intermetallic IrAl3 (space group R-3m, no. 166) / PET-OMat-S (machine-learned potential) / enthalpy of formation -0.35 eV atom⁻¹
intermetallic PdNiAl4 (space group P4/mmm, no. 123) / DFT (LDA) (remark: doubtful: it includes the strain energy of another functional's geometry) / enthalpy of formation -0.45 eV atom⁻¹
zirconium platinum nickel germanide (ZrPt2NiGe4) (space group Pm, no. 6) / RPBE (remark: doubtful: it includes the strain energy of another functional's geometry) / enthalpy of formation -0.36 eV atom⁻¹
BiSbS3, two-dimensional crystal / MACE-MPA-0 (machine-learned potential) / enthalpy of formation -0.30 eV atom⁻¹